DFT results

According to a mean-field microkinetic model on r2SCAN+rVV10//rev-vdW-DF2 (worse than guessing on published processes), the Ru(butadiene)(ethylbenzene)/O$_{2}$ thermal ALD process for Ru on Ru(10$\bar{1}$5) (doses: 10 Pa for 2 s then 100 Pa for 10 s, with 5 s purges, PhEt: ethylbenzene) (remark: this model missed its lab check; every site acts as a step edge in the model; the precursor already loosens a ligand as it lands; the model has no sink for the precursor's carbon, so any that stays limits growth; saturation is unsure, as dense layers rebuild the surface; unlimited, CVD-like growth from an endless supply of gas, with solid C favoured) has a net Ru deposition per ALD cycle at 300 °C of 820 atoms/nm².